Computed values

HSEsol gives Zn3TeSe2 (Cc, #9) a computed E_g (direct) of 2.17 eV, a computed E_g (with SOC) of 1.98 eV, a crystallographic density D_x of 5.53 g/cm3 and an E_compound − E_competing phases of 14 meV/atom.
PBEsol, on the structure from r2SCANh, of the electrons alone, at long wavelengths predicts that Aurivillius-phase Bi2W2O9 (Pbcn, #60) has an index of refraction (GGA-PBEsol) of 2.456 and an optical birefringence from the PBEsol functional of 0.128.
r2SCAN+rVV10 gives Pb7SeBr12 (R-3) a computed energy band gap of 2.46 eV.
optB86b-vdW gives In3Se4 (R-3m) a crystallographic density D_x of 6.16 g/cm3, an E_compound − E_competing phases of -14 meV/atom and a density of states at the Fermi energy of 0.16 per eV per atom.
an optimally tuned hybrid with spin-orbit coupling gives GaAlN2 (P3m1, #156) a computed energy band gap of 4.87 eV.
r²SCAN gives ZrMoAl (Cmcm, #63) a crystallographic density D_x of 6.61 g/cm3, an E_compound − E_competing phases of 23 meV/atom, an E_coh per atom of 5.34 eV atom⁻¹ and a density of states at the Fermi energy of 0.70 per eV per atom.
r²SCAN predicts that Li3BS3 (Pnma, #62) has a formation enthalpy of -1.18 eV atom⁻¹.
r2SCAN+DMFT at 600 K with a fixed double counting, paramagnetic, from the conductivity under 0.5 eV predicts that L21 Co2MnAl has a plasma energy ħω_p from σ_1(ω) below 0.5 eV in dynamical mean-field theory of 3.11 eV.
r2SCAN+rVV10 gives GaSiP (Imm2, #44) a net magnetization of 0.00 Bohr magnetons per atom.
r²SCAN gives Zr2NbC3 (Pnma, #62) a crystallographic density D_x of 6.95 g/cm3, an E_compound − E_competing phases of 14 meV/atom, an E_coh per atom of 7.66 eV atom⁻¹ and a density of states at the Fermi energy of 0.25 per eV per atom.
r2SCAN+U predicts that LiNbO3-type FeScO3 (R3c, #161) has an incompressibility of 195 GPa.
r²SCAN predicts that CsHgIn6 (R-3m, #166) has a formation enthalpy of -0.12 eV atom⁻¹.
isotropic Eliashberg theory in r2SCAN predicts that Zr2TaC (R-3m, #166) has an isotropic Eliashberg T_c (r2SCAN) of 5.3 K.
phonons at Γ and the response to a field (r2SCAN+rVV10) gives BaPb3Te4 (R-3m) (temperature: 600, bands: hse06, carriers: holes, doping: 19) a static permittivity entered in the AMSET transport calculation of 85.9 and an effective polar-mode energy E_po of 14 meV.
r²SCAN gives Sm2Rh3Ge (R-3m, #166) (remark: 4f levels left out) a computed energy band gap of 0.00 eV.
HSE predicts that Na2Zn2Si2O7 (Ama2, #40) has a formation enthalpy of -2.31 eV atom⁻¹.
r²SCAN gives the (001) surface of Sc4GeTe4 (C2/m) a vacuum work function of 4.90 eV.
vdW-DF3-opt2 predicts that Pr2NCl (P6_3/mmc, #194) has a V/N of 20.7 Å^3/atom.
r²SCAN gives Rh2MnPb (Fm-3m, #225) a net magnetization of 1.26 Bohr magnetons per atom. In the lab, it shows a saturation moment per atom of 1.03 μB (L2_1).
r²SCAN gives Cu2Ag3 (P4/nmm, #129) a formation enthalpy of 0.04 eV atom⁻¹.
r2SCAN+U predicts that CaCu2V2O8 (P-1, #2) has a site magnetic moment (max.) of 0.71 μB, a μ_0M of 0.00 T and an energy advantage of parallel spin alignment over the best alternative arrangement of -7 meV per magnetic atom.
r²SCAN predicts that Tc2MnSi (Fm-3m, #225) has a computed energy band gap of 0.00 eV.
HSE gives Ca2GaPN4 (Pmn2_1, #31) a computed E_g (direct) of 2.66 eV, a computed E_g (with SOC) of 2.66 eV, a crystallographic density D_x of 3.74 g/cm3 and an E_compound − E_competing phases of 196 meV/atom.
HSE predicts that MgB2C2 (Pnnm, #58) has a computed energy band gap of 2.20 eV.